Computed values

crystal; symmetry; theory; remark; mixing enthalpy with respect to P-6m2 Zr₂Pt₂GaAl and P-6m2 Zr₂Ir₂GaAl [meV/atom]
Zr₄IrPt₃Ga₂Al₂; Imm2, no. 44; PBEsol; doubtful: the cell and its end members may not have kept one structure; -2.143